Relaxed structures from a DFT study of these cases:
- a 2-atom Nb cluster on Ag(111)
- a single Nb adatom on Ag(111)
- a 3-atom Nb cluster on Ag(111)
- a 4-atom Nb cluster on Ag(111)
- a 5-atom Nb cluster on Ag(111)
- a 6-atom Nb cluster on Ag(111)

They can include metastable forms and reference structures, such as a clean host or a free molecule. Learned potentials proposed many of the starting structures, and made any amorphous part.

A slab (Ag64Nb, net moment 4.3 μB), relaxed in r2SCAN+rVV10 with the first 32 atoms held:
65
Lattice="11.5315 0 0 5.7657 9.9866 0 0 0 25.6" pbc="T T F"
Ag 1.441 0.832 2
Ag 4.324 0.832 2
Ag 7.207 0.832 2
Ag 10.09 0.832 2
Ag 2.883 3.329 2
Ag 5.766 3.329 2
Ag 8.649 3.329 2
Ag 11.532 3.329 2
Ag 4.324 5.826 2
Ag 7.207 5.826 2
Ag 10.09 5.826 2
Ag 12.973 5.826 2
Ag 5.766 8.322 2
Ag 8.649 8.322 2
Ag 11.532 8.322 2
Ag 14.414 8.322 2
Ag 2.883 1.664 4.354
Ag 5.766 1.664 4.354
Ag 8.649 1.664 4.354
Ag 11.532 1.664 4.354
Ag 4.324 4.161 4.354
Ag 7.207 4.161 4.354
Ag 10.09 4.161 4.354
Ag 12.973 4.161 4.354
Ag 5.766 6.658 4.354
Ag 8.649 6.658 4.354
Ag 11.532 6.658 4.354
Ag 14.414 6.658 4.354
Ag 7.207 9.154 4.354
Ag 10.09 9.154 4.354
Ag 12.973 9.154 4.354
Ag 15.856 9.154 4.354
Ag 2.882 -0.001 6.673
Ag 5.771 -0.001 6.674
Ag 8.654 0.001 6.691
Ag 11.525 0.003 6.691
Ag 1.454 2.488 6.655
Ag 4.327 2.501 6.674
Ag 7.207 2.496 6.675
Ag 10.086 2.494 6.668
Ag 5.769 4.997 6.691
Ag 8.645 4.991 6.667
Ag 11.531 4.993 6.663
Ag 14.404 4.997 6.695
Ag 4.322 7.488 6.68
Ag 7.207 7.483 6.691
Ag 10.089 7.505 6.655
Ag 12.971 7.479 6.695
Ag 1.451 0.816 9.019
Ag 4.326 0.833 9.013
Ag 7.202 0.824 9.02
Ag 2.893 3.325 9.024
Ag 5.756 3.328 9.02
Ag 8.618 3.311 9.015
Ag 11.591 3.283 8.954
Ag 4.317 5.826 9.024
Ag 10.08 5.9 8.953
Ag 5.758 8.317 9.022
Ag 8.639 8.338 9.019
Ag 11.533 8.332 9.024
Ag 14.411 8.315 9.024
Ag 10.088 0.853 9.065
Ag 7.224 5.813 9.065
Ag 12.932 5.802 9.083
Nb 10.207 4.231 11.144

A slab (Ag64Nb, net moment 4.3 μB), relaxed in r2SCAN+rVV10 with the first 32 atoms held:
65
Lattice="11.5315 0 0 5.7657 9.9866 0 0 0 25.6" pbc="T T F"
Ag 1.441 0.832 2
Ag 4.324 0.832 2
Ag 7.207 0.832 2
Ag 10.09 0.832 2
Ag 2.883 3.329 2
Ag 5.766 3.329 2
Ag 8.649 3.329 2
Ag 11.532 3.329 2
Ag 4.324 5.826 2
Ag 7.207 5.826 2
Ag 10.09 5.826 2
Ag 12.973 5.826 2
Ag 5.766 8.322 2
Ag 8.649 8.322 2
Ag 11.532 8.322 2
Ag 14.414 8.322 2
Ag 2.883 1.664 4.354
Ag 5.766 1.664 4.354
Ag 8.649 1.664 4.354
Ag 11.532 1.664 4.354
Ag 4.324 4.161 4.354
Ag 7.207 4.161 4.354
Ag 10.09 4.161 4.354
Ag 12.973 4.161 4.354
Ag 5.766 6.658 4.354
Ag 8.649 6.658 4.354
Ag 11.532 6.658 4.354
Ag 14.414 6.658 4.354
Ag 7.207 9.154 4.354
Ag 10.09 9.154 4.354
Ag 12.973 9.154 4.354
Ag 15.856 9.154 4.354
Ag 2.883 0.011 6.661
Ag 8.649 0 6.68
Ag 4.328 2.495 6.673
Ag 7.214 2.5 6.692
Ag 10.084 2.5 6.692
Ag 12.97 2.495 6.673
Ag 5.758 4.989 6.663
Ag 8.648 4.991 6.666
Ag 11.541 4.988 6.662
Ag 14.415 4.997 6.673
Ag 4.331 7.494 6.692
Ag 7.206 7.49 6.666
Ag 10.092 7.49 6.666
Ag 12.966 7.494 6.693
Ag 5.766 9.979 6.692
Ag 11.532 9.978 6.693
Ag 1.436 0.845 9.02
Ag 4.33 0.845 9.02
Ag 7.21 0.829 9.022
Ag 10.086 0.83 9.022
Ag 2.884 3.329 9.013
Ag 5.759 3.319 9.019
Ag 11.54 3.318 9.02
Ag 4.312 5.824 9.02
Ag 7.159 5.797 8.979
Ag 10.142 5.794 8.973
Ag 12.987 5.824 9.02
Ag 14.414 8.326 9.022
Ag 8.648 8.384 8.971
Ag 8.649 3.357 9.071
Ag 5.791 8.307 9.072
Ag 11.504 8.306 9.075
Nb 8.662 6.669 11.153

A slab (Ag64Nb, net moment 4.4 μB), relaxed in RPBE with the first 32 atoms held:
65
Lattice="11.9102 0 0 5.9551 10.3145 0 0 0 26.4407" pbc="T T F"
Ag 1.488 0.859 2.066
Ag 4.466 0.859 2.066
Ag 7.444 0.859 2.066
Ag 10.421 0.859 2.066
Ag 2.978 3.438 2.066
Ag 5.955 3.438 2.066
Ag 8.933 3.438 2.066
Ag 11.911 3.438 2.066
Ag 4.466 6.017 2.066
Ag 7.444 6.017 2.066
Ag 10.421 6.017 2.066
Ag 13.399 6.017 2.066
Ag 5.955 8.595 2.066
Ag 8.933 8.595 2.066
Ag 11.911 8.595 2.066
Ag 14.887 8.595 2.066
Ag 2.978 1.719 4.497
Ag 5.955 1.719 4.497
Ag 8.933 1.719 4.497
Ag 11.911 1.719 4.497
Ag 4.466 4.298 4.497
Ag 7.444 4.298 4.497
Ag 10.421 4.298 4.497
Ag 13.399 4.298 4.497
Ag 5.955 6.877 4.497
Ag 8.933 6.877 4.497
Ag 11.911 6.877 4.497
Ag 14.887 6.877 4.497
Ag 7.444 9.455 4.497
Ag 10.421 9.455 4.497
Ag 13.399 9.455 4.497
Ag 16.377 9.455 4.497
Ag 2.978 0.007 6.874
Ag 8.933 0 6.888
Ag 4.47 2.577 6.882
Ag 7.452 2.583 6.904
Ag 10.414 2.583 6.904
Ag 13.396 2.577 6.882
Ag 5.95 5.154 6.876
Ag 8.932 5.157 6.879
Ag 11.916 5.154 6.875
Ag 14.888 5.161 6.882
Ag 4.474 7.74 6.904
Ag 7.444 7.736 6.879
Ag 10.422 7.736 6.878
Ag 13.39 7.741 6.905
Ag 5.955 10.305 6.904
Ag 11.91 10.304 6.904
Ag 1.483 0.874 9.303
Ag 4.471 0.874 9.303
Ag 7.447 0.856 9.307
Ag 10.417 0.857 9.307
Ag 2.978 3.438 9.296
Ag 5.947 3.427 9.303
Ag 11.92 3.426 9.303
Ag 4.453 6.015 9.303
Ag 7.39 5.985 9.276
Ag 10.478 5.982 9.271
Ag 13.414 6.014 9.303
Ag 14.887 8.599 9.307
Ag 8.931 8.662 9.27
Ag 8.933 3.471 9.365
Ag 5.984 8.578 9.366
Ag 11.878 8.577 9.369
Nb 8.941 6.883 11.438

A slab (Ag64Nb, net moment 3.9 μB), relaxed in PBEsol with the first 32 atoms held:
65
Lattice="11.467 0 0 5.7335 9.9307 0 0 0 25.4569" pbc="T T F"
Ag 1.433 0.827 1.989
Ag 4.3 0.827 1.989
Ag 7.167 0.827 1.989
Ag 10.034 0.827 1.989
Ag 2.867 3.31 1.989
Ag 5.734 3.31 1.989
Ag 8.601 3.31 1.989
Ag 11.467 3.31 1.989
Ag 4.3 5.793 1.989
Ag 7.167 5.793 1.989
Ag 10.034 5.793 1.989
Ag 12.901 5.793 1.989
Ag 5.734 8.275 1.989
Ag 8.601 8.275 1.989
Ag 11.467 8.275 1.989
Ag 14.333 8.275 1.989
Ag 2.867 1.655 4.33
Ag 5.734 1.655 4.33
Ag 8.601 1.655 4.33
Ag 11.467 1.655 4.33
Ag 4.3 4.138 4.33
Ag 7.167 4.138 4.33
Ag 10.034 4.138 4.33
Ag 12.901 4.138 4.33
Ag 5.734 6.621 4.33
Ag 8.601 6.621 4.33
Ag 11.467 6.621 4.33
Ag 14.333 6.621 4.33
Ag 7.167 9.103 4.33
Ag 10.034 9.103 4.33
Ag 12.9 9.103 4.33
Ag 15.767 9.103 4.33
Ag 2.867 0.011 6.62
Ag 8.6 0 6.641
Ag 4.304 2.481 6.634
Ag 12.898 2.481 6.634
Ag 5.725 4.96 6.622
Ag 8.6 4.964 6.628
Ag 11.477 4.96 6.621
Ag 14.334 4.969 6.634
Ag 7.165 7.448 6.629
Ag 10.035 7.448 6.628
Ag 7.174 2.486 6.653
Ag 10.027 2.487 6.653
Ag 4.307 7.452 6.653
Ag 12.893 7.452 6.654
Ag 5.734 9.922 6.653
Ag 11.467 9.922 6.654
Ag 2.867 3.31 8.95
Ag 7.114 5.762 8.926
Ag 10.089 5.759 8.921
Ag 8.599 8.341 8.92
Ag 1.428 0.84 8.96
Ag 4.305 0.84 8.96
Ag 7.17 0.825 8.962
Ag 10.03 0.825 8.962
Ag 5.726 3.3 8.96
Ag 8.6 3.337 9.014
Ag 11.476 3.299 8.96
Ag 4.288 5.791 8.96
Ag 12.914 5.791 8.96
Ag 5.757 8.262 9.014
Ag 11.441 8.26 9.017
Ag 14.333 8.279 8.963
Nb 8.609 6.628 11.009

A slab (Ag64Nb2, net moment 0.5 μB), relaxed in r2SCAN+rVV10 with the first 32 atoms held:
66
Lattice="11.5315 0 0 5.7657 9.9866 0 0 0 25.6" pbc="T T F"
Ag 1.441 0.832 2
Ag 4.324 0.832 2
Ag 7.207 0.832 2
Ag 10.09 0.832 2
Ag 2.883 3.329 2
Ag 5.766 3.329 2
Ag 8.649 3.329 2
Ag 11.532 3.329 2
Ag 4.324 5.826 2
Ag 7.207 5.826 2
Ag 10.09 5.826 2
Ag 12.973 5.826 2
Ag 5.766 8.322 2
Ag 8.649 8.322 2
Ag 11.532 8.322 2
Ag 14.414 8.322 2
Ag 2.883 1.664 4.354
Ag 5.766 1.664 4.354
Ag 8.649 1.664 4.354
Ag 11.532 1.664 4.354
Ag 4.324 4.161 4.354
Ag 7.207 4.161 4.354
Ag 10.09 4.161 4.354
Ag 12.973 4.161 4.354
Ag 5.766 6.658 4.354
Ag 8.649 6.658 4.354
Ag 11.532 6.658 4.354
Ag 14.414 6.658 4.354
Ag 7.207 9.154 4.354
Ag 10.09 9.154 4.354
Ag 12.973 9.154 4.354
Ag 15.856 9.154 4.354
Ag 10.089 2.529 6.637
Ag 4.323 2.492 6.683
Ag 7.216 2.482 6.688
Ag 12.962 2.482 6.689
Ag 5.779 4.976 6.657
Ag 8.642 5.006 6.683
Ag 11.536 5.005 6.684
Ag 14.398 4.976 6.657
Ag 4.322 7.481 6.683
Ag 7.204 7.486 6.677
Ag 10.089 7.497 6.674
Ag 12.973 7.486 6.677
Ag 5.762 9.975 6.673
Ag 8.636 9.984 6.694
Ag 11.541 9.984 6.694
Ag 14.414 9.976 6.672
Ag 10.088 0.968 8.929
Ag 4.323 5.683 8.936
Ag 4.322 0.815 9.021
Ag 2.866 3.276 9.023
Ag 5.778 3.276 9.022
Ag 8.636 3.372 9.019
Ag 11.541 3.372 9.019
Ag 10.089 5.836 9.016
Ag 5.824 8.31 9.019
Ag 8.659 8.315 9.024
Ag 11.517 8.316 9.024
Ag 14.351 8.314 9.018
Ag 1.408 0.819 9.068
Ag 7.235 0.821 9.067
Ag 7.177 5.821 9.056
Ag 13.001 5.822 9.057
Nb 4.316 7.279 11.19
Nb 15.857 9.354 11.179

A slab (Ag64Nb2), relaxed in RPBE with the first 32 atoms held:
66
Lattice="11.9102 0 0 5.9551 10.3145 0 0 0 26.4407" pbc="T T F"
Ag 1.488 0.859 2.066
Ag 4.466 0.859 2.066
Ag 7.444 0.859 2.066
Ag 10.421 0.859 2.066
Ag 2.978 3.438 2.066
Ag 5.955 3.438 2.066
Ag 8.933 3.438 2.066
Ag 11.911 3.438 2.066
Ag 4.466 6.017 2.066
Ag 7.444 6.017 2.066
Ag 10.421 6.017 2.066
Ag 13.399 6.017 2.066
Ag 5.955 8.595 2.066
Ag 8.933 8.595 2.066
Ag 11.911 8.595 2.066
Ag 14.887 8.595 2.066
Ag 2.978 1.719 4.497
Ag 5.955 1.719 4.497
Ag 8.933 1.719 4.497
Ag 11.911 1.719 4.497
Ag 4.466 4.298 4.497
Ag 7.444 4.298 4.497
Ag 10.421 4.298 4.497
Ag 13.399 4.298 4.497
Ag 5.955 6.877 4.497
Ag 8.933 6.877 4.497
Ag 11.911 6.877 4.497
Ag 14.887 6.877 4.497
Ag 7.444 9.455 4.497
Ag 10.421 9.455 4.497
Ag 13.399 9.455 4.497
Ag 16.377 9.455 4.497
Ag 2.965 0 6.902
Ag 5.968 0 6.902
Ag 4.466 2.575 6.889
Ag 7.455 2.563 6.896
Ag 10.422 2.608 6.851
Ag 13.388 2.563 6.896
Ag 5.966 5.143 6.871
Ag 14.877 5.144 6.871
Ag 8.925 5.174 6.891
Ag 11.918 5.174 6.891
Ag 4.466 7.729 6.896
Ag 7.437 7.736 6.894
Ag 10.421 7.745 6.882
Ag 13.406 7.736 6.893
Ag 5.951 10.301 6.889
Ag 14.892 10.301 6.888
Ag 10.422 1 9.228
Ag 4.466 5.872 9.237
Ag 4.466 0.843 9.301
Ag 2.963 3.381 9.299
Ag 5.97 3.381 9.299
Ag 8.921 3.487 9.296
Ag 11.922 3.487 9.296
Ag 7.412 6.015 9.345
Ag 10.421 6.029 9.299
Ag 13.431 6.015 9.345
Ag 6.019 8.585 9.33
Ag 8.947 8.591 9.303
Ag 11.895 8.591 9.303
Ag 14.823 8.585 9.329
Ag 1.453 0.846 9.355
Ag 7.48 0.847 9.355
Nb 4.464 7.545 11.527
Nb 16.374 9.642 11.514

A slab (Ag64Nb2), relaxed in PBEsol with the first 32 atoms held:
66
Lattice="11.467 0 0 5.7335 9.9307 0 0 0 25.4569" pbc="T T F"
Ag 1.433 0.827 1.989
Ag 4.3 0.827 1.989
Ag 7.167 0.827 1.989
Ag 10.034 0.827 1.989
Ag 2.867 3.31 1.989
Ag 5.734 3.31 1.989
Ag 8.601 3.31 1.989
Ag 11.467 3.31 1.989
Ag 4.3 5.793 1.989
Ag 7.167 5.793 1.989
Ag 10.034 5.793 1.989
Ag 12.901 5.793 1.989
Ag 5.734 8.275 1.989
Ag 8.601 8.275 1.989
Ag 11.467 8.275 1.989
Ag 14.333 8.275 1.989
Ag 2.867 1.655 4.33
Ag 5.734 1.655 4.33
Ag 8.601 1.655 4.33
Ag 11.467 1.655 4.33
Ag 4.3 4.138 4.33
Ag 7.167 4.138 4.33
Ag 10.034 4.138 4.33
Ag 12.901 4.138 4.33
Ag 5.734 6.621 4.33
Ag 8.601 6.621 4.33
Ag 11.467 6.621 4.33
Ag 14.333 6.621 4.33
Ag 7.167 9.103 4.33
Ag 10.034 9.103 4.33
Ag 12.9 9.103 4.33
Ag 15.767 9.103 4.33
Ag 1.424 2.468 6.649
Ag 4.3 2.477 6.644
Ag 7.177 2.468 6.648
Ag 10.034 2.513 6.598
Ag 5.748 4.948 6.618
Ag 14.319 4.948 6.618
Ag 8.594 4.977 6.643
Ag 11.473 4.977 6.643
Ag 4.3 7.438 6.646
Ag 7.164 7.444 6.638
Ag 12.903 7.444 6.638
Ag 10.034 7.454 6.635
Ag 5.731 9.919 6.635
Ag 14.336 9.919 6.635
Ag 8.589 9.927 6.654
Ag 11.478 9.927 6.654
Ag 10.034 0.961 8.877
Ag 4.3 5.649 8.883
Ag 1.403 0.814 9.007
Ag 4.3 0.809 8.96
Ag 7.197 0.814 9.006
Ag 2.853 3.256 8.961
Ag 5.747 3.256 8.961
Ag 8.59 3.351 8.958
Ag 11.478 3.351 8.958
Ag 7.138 5.786 8.995
Ag 10.034 5.801 8.954
Ag 12.929 5.786 8.996
Ag 5.793 8.263 8.97
Ag 8.613 8.268 8.963
Ag 11.455 8.268 8.963
Ag 14.274 8.263 8.971
Nb 4.3 7.226 11.113
Nb 15.768 9.309 11.101

A slab (Ag64Nb3), relaxed in r2SCAN+rVV10 with the first 32 atoms held:
67
Lattice="11.5315 0 0 5.7657 9.9866 0 0 0 25.6" pbc="T T F"
Ag 1.441 0.832 2
Ag 4.324 0.832 2
Ag 7.207 0.832 2
Ag 10.09 0.832 2
Ag 2.883 3.329 2
Ag 5.766 3.329 2
Ag 8.649 3.329 2
Ag 11.532 3.329 2
Ag 4.324 5.826 2
Ag 7.207 5.826 2
Ag 10.09 5.826 2
Ag 12.973 5.826 2
Ag 5.766 8.322 2
Ag 8.649 8.322 2
Ag 11.532 8.322 2
Ag 14.414 8.322 2
Ag 2.883 1.664 4.354
Ag 5.766 1.664 4.354
Ag 8.649 1.664 4.354
Ag 11.532 1.664 4.354
Ag 4.324 4.161 4.354
Ag 7.207 4.161 4.354
Ag 10.09 4.161 4.354
Ag 12.973 4.161 4.354
Ag 5.766 6.658 4.354
Ag 8.649 6.658 4.354
Ag 11.532 6.658 4.354
Ag 14.414 6.658 4.354
Ag 7.207 9.154 4.354
Ag 10.09 9.154 4.354
Ag 12.973 9.154 4.354
Ag 15.856 9.154 4.354
Ag 2.887 0.007 6.687
Ag 8.652 0.002 6.656
Ag 1.44 2.496 6.691
Ag 4.333 2.496 6.691
Ag 7.212 2.505 6.665
Ag 10.093 2.505 6.666
Ag 2.887 5.001 6.691
Ag 5.766 4.993 6.688
Ag 8.653 4.999 6.67
Ag 11.54 4.993 6.687
Ag 4.334 7.489 6.666
Ag 7.214 7.49 6.67
Ag 10.091 7.49 6.669
Ag 12.971 7.489 6.666
Ag 5.775 9.985 6.666
Ag 11.53 9.985 6.666
Ag 1.454 0.826 9.044
Ag 4.321 0.826 9.044
Ag 7.162 0.863 8.957
Ag 10.143 0.863 8.957
Ag 2.887 3.331 9.018
Ag 5.773 3.342 9.045
Ag 11.533 3.342 9.044
Ag 8.653 3.36 9.026
Ag 4.34 5.824 9.044
Ag 7.217 5.831 9.019
Ag 10.089 5.831 9.019
Ag 12.966 5.824 9.044
Ag 5.794 8.31 9.027
Ag 8.653 8.318 9.019
Ag 11.511 8.31 9.024
Ag 14.419 8.267 8.958
Nb 8.653 1.394 11.294
Nb 13.213 9.294 11.294
Nb 15.623 9.295 11.294

A slab (Ag64Nb3), relaxed in r2SCAN+rVV10 with the first 32 atoms held:
67
Lattice="11.5315 0 0 5.7657 9.9866 0 0 0 25.6" pbc="T T F"
Ag 1.441 0.832 2
Ag 4.324 0.832 2
Ag 7.207 0.832 2
Ag 10.09 0.832 2
Ag 2.883 3.329 2
Ag 5.766 3.329 2
Ag 8.649 3.329 2
Ag 11.532 3.329 2
Ag 4.324 5.826 2
Ag 7.207 5.826 2
Ag 10.09 5.826 2
Ag 12.973 5.826 2
Ag 5.766 8.322 2
Ag 8.649 8.322 2
Ag 11.532 8.322 2
Ag 14.414 8.322 2
Ag 2.883 1.664 4.354
Ag 5.766 1.664 4.354
Ag 8.649 1.664 4.354
Ag 11.532 1.664 4.354
Ag 4.324 4.161 4.354
Ag 7.207 4.161 4.354
Ag 10.09 4.161 4.354
Ag 12.973 4.161 4.354
Ag 5.766 6.658 4.354
Ag 8.649 6.658 4.354
Ag 11.532 6.658 4.354
Ag 14.414 6.658 4.354
Ag 7.207 9.154 4.354
Ag 10.09 9.154 4.354
Ag 12.973 9.154 4.354
Ag 15.856 9.154 4.354
Ag 0.002 0.003 6.685
Ag 2.887 0.002 6.685
Ag 5.772 0.003 6.685
Ag 8.652 0.01 6.665
Ag 1.444 2.5 6.685
Ag 4.33 2.501 6.685
Ag 7.207 2.497 6.689
Ag 10.097 2.497 6.689
Ag 2.887 4.991 6.662
Ag 5.777 4.991 6.664
Ag 8.652 5 6.689
Ag 11.528 4.991 6.664
Ag 4.333 7.495 6.662
Ag 7.211 7.49 6.685
Ag 10.095 7.49 6.685
Ag 12.973 7.495 6.662
Ag 1.453 0.833 9.026
Ag 4.325 0.833 9.026
Ag 7.204 0.842 9.045
Ag 10.105 0.842 9.044
Ag 2.888 3.306 9.037
Ag 5.773 3.321 9.045
Ag 8.654 3.332 9.021
Ag 11.535 3.32 9.043
Ag 4.382 5.798 8.969
Ag 7.223 5.833 9.044
Ag 10.084 5.833 9.043
Ag 12.924 5.798 8.968
Ag 5.795 8.339 9.037
Ag 8.655 8.331 9.026
Ag 11.514 8.338 9.037
Ag 14.419 8.386 8.969
Nb 14.418 5.27 11.305
Nb 13.214 7.356 11.305
Nb 15.626 7.357 11.303

A slab (Ag64Nb3), relaxed in RPBE with the first 32 atoms held:
67
Lattice="11.9102 0 0 5.9551 10.3145 0 0 0 26.4407" pbc="T T F"
Ag 1.488 0.859 2.066
Ag 4.466 0.859 2.066
Ag 7.444 0.859 2.066
Ag 10.421 0.859 2.066
Ag 2.978 3.438 2.066
Ag 5.955 3.438 2.066
Ag 8.933 3.438 2.066
Ag 11.911 3.438 2.066
Ag 4.466 6.017 2.066
Ag 7.444 6.017 2.066
Ag 10.421 6.017 2.066
Ag 13.399 6.017 2.066
Ag 5.955 8.595 2.066
Ag 8.933 8.595 2.066
Ag 11.911 8.595 2.066
Ag 14.887 8.595 2.066
Ag 2.978 1.719 4.497
Ag 5.955 1.719 4.497
Ag 8.933 1.719 4.497
Ag 11.911 1.719 4.497
Ag 4.466 4.298 4.497
Ag 7.444 4.298 4.497
Ag 10.421 4.298 4.497
Ag 13.399 4.298 4.497
Ag 5.955 6.877 4.497
Ag 8.933 6.877 4.497
Ag 11.911 6.877 4.497
Ag 14.887 6.877 4.497
Ag 7.444 9.455 4.497
Ag 10.421 9.455 4.497
Ag 13.399 9.455 4.497
Ag 16.377 9.455 4.497
Ag 2.978 0.004 6.894
Ag 8.933 0 6.878
Ag 4.472 2.575 6.899
Ag 7.446 2.578 6.885
Ag 10.419 2.578 6.885
Ag 13.394 2.575 6.899
Ag 5.952 5.155 6.894
Ag 8.933 5.155 6.884
Ag 11.914 5.155 6.894
Ag 14.888 5.163 6.899
Ag 4.467 7.738 6.885
Ag 7.442 7.737 6.884
Ag 10.424 7.737 6.884
Ag 13.399 7.738 6.885
Ag 5.953 10.313 6.885
Ag 11.912 10.313 6.885
Ag 1.502 0.851 9.323
Ag 4.453 0.851 9.323
Ag 7.39 0.891 9.278
Ag 10.476 0.891 9.278
Ag 2.978 3.438 9.3
Ag 5.956 3.454 9.323
Ag 8.933 3.456 9.333
Ag 11.909 3.454 9.323
Ag 4.481 6.009 9.323
Ag 7.451 6.021 9.3
Ag 10.415 6.021 9.299
Ag 13.385 6.009 9.323
Ag 14.888 8.532 9.278
Ag 5.971 8.586 9.333
Ag 8.933 8.587 9.3
Ag 11.895 8.586 9.333
Nb 8.933 1.403 11.65
Nb 13.673 9.614 11.65
Nb 16.102 9.613 11.65

A slab (Ag64Nb3), relaxed in PBEsol with the first 32 atoms held:
67
Lattice="11.467 0 0 5.7335 9.9307 0 0 0 25.4569" pbc="T T F"
Ag 1.433 0.827 1.989
Ag 4.3 0.827 1.989
Ag 7.167 0.827 1.989
Ag 10.034 0.827 1.989
Ag 2.867 3.31 1.989
Ag 5.734 3.31 1.989
Ag 8.601 3.31 1.989
Ag 11.467 3.31 1.989
Ag 4.3 5.793 1.989
Ag 7.167 5.793 1.989
Ag 10.034 5.793 1.989
Ag 12.901 5.793 1.989
Ag 5.734 8.275 1.989
Ag 8.601 8.275 1.989
Ag 11.467 8.275 1.989
Ag 14.333 8.275 1.989
Ag 2.867 1.655 4.33
Ag 5.734 1.655 4.33
Ag 8.601 1.655 4.33
Ag 11.467 1.655 4.33
Ag 4.3 4.138 4.33
Ag 7.167 4.138 4.33
Ag 10.034 4.138 4.33
Ag 12.901 4.138 4.33
Ag 5.734 6.621 4.33
Ag 8.601 6.621 4.33
Ag 11.467 6.621 4.33
Ag 14.333 6.621 4.33
Ag 7.167 9.103 4.33
Ag 10.034 9.103 4.33
Ag 12.9 9.103 4.33
Ag 15.767 9.103 4.33
Ag 2.866 0.004 6.649
Ag 8.599 -0.001 6.623
Ag 7.168 2.488 6.63
Ag 10.031 2.488 6.63
Ag 5.728 4.962 6.648
Ag 8.6 4.967 6.632
Ag 11.471 4.962 6.649
Ag 4.306 7.446 6.63
Ag 7.168 7.446 6.633
Ag 10.031 7.446 6.633
Ag 12.894 7.446 6.63
Ag 5.737 9.925 6.63
Ag 11.462 9.925 6.63
Ag 4.305 2.479 6.653
Ag 12.894 2.479 6.653
Ag 14.333 4.971 6.653
Ag 7.115 0.857 8.911
Ag 10.085 0.856 8.911
Ag 14.333 8.216 8.911
Ag 1.443 0.818 8.988
Ag 4.289 0.819 8.987
Ag 2.866 3.309 8.961
Ag 5.735 3.323 8.987
Ag 8.6 3.339 8.979
Ag 11.464 3.322 8.987
Ag 4.312 5.787 8.987
Ag 7.172 5.795 8.958
Ag 10.027 5.795 8.958
Ag 12.887 5.787 8.988
Ag 5.759 8.26 8.979
Ag 8.6 8.268 8.958
Ag 11.441 8.26 8.981
Nb 8.602 1.392 11.208
Nb 13.128 9.234 11.209
Nb 15.541 9.234 11.208

A slab (Ag64Nb4, net moment 0.8 μB), relaxed in r2SCAN+rVV10 with the first 32 atoms held:
68
Lattice="11.5315 0 0 5.7657 9.9866 0 0 0 25.6" pbc="T T F"
Ag 1.441 0.832 2
Ag 4.324 0.832 2
Ag 7.207 0.832 2
Ag 10.09 0.832 2
Ag 2.883 3.329 2
Ag 5.766 3.329 2
Ag 8.649 3.329 2
Ag 11.532 3.329 2
Ag 4.324 5.826 2
Ag 7.207 5.826 2
Ag 10.09 5.826 2
Ag 12.973 5.826 2
Ag 5.766 8.322 2
Ag 8.649 8.322 2
Ag 11.532 8.322 2
Ag 14.414 8.322 2
Ag 2.883 1.664 4.354
Ag 5.766 1.664 4.354
Ag 8.649 1.664 4.354
Ag 11.532 1.664 4.354
Ag 4.324 4.161 4.354
Ag 7.207 4.161 4.354
Ag 10.09 4.161 4.354
Ag 12.973 4.161 4.354
Ag 5.766 6.658 4.354
Ag 8.649 6.658 4.354
Ag 11.532 6.658 4.354
Ag 14.414 6.658 4.354
Ag 7.207 9.154 4.354
Ag 10.09 9.154 4.354
Ag 12.973 9.154 4.354
Ag 15.856 9.154 4.354
Ag 5.782 4.974 6.639
Ag 15.849 7.517 6.639
Ag 11.533 0.025 6.661
Ag 1.46 2.504 6.697
Ag 4.316 2.491 6.686
Ag 7.205 2.493 6.687
Ag 10.1 2.499 6.691
Ag 2.885 4.995 6.679
Ag 8.668 4.98 6.66
Ag 11.543 5.003 6.691
Ag 7.19 7.478 6.695
Ag 10.072 7.485 6.697
Ag 12.964 7.488 6.683
Ag 8.636 9.972 6.698
Ag 11.524 9.983 6.688
Ag 14.411 9.985 6.691
Ag 4.416 5.884 8.868
Ag 4.298 0.801 9.029
Ag 7.18 0.813 9.027
Ag 10.059 0.847 9.047
Ag 1.451 0.863 9.043
Ag 5.747 3.269 9.049
Ag 8.652 3.287 9.041
Ag 11.549 3.337 9.039
Ag 7.289 5.718 8.983
Ag 10.109 5.815 9.041
Ag 11.485 8.316 9.028
Ag 5.731 8.448 8.981
Ag 2.912 3.343 9.096
Ag 12.976 5.842 9.071
Ag 8.597 8.291 9.086
Ag 14.349 8.326 9.057
Nb 3.226 5.255 11.28
Nb 6.673 7.167 11.27
Nb 5.604 5.044 11.411
Nb 4.323 7.396 11.41
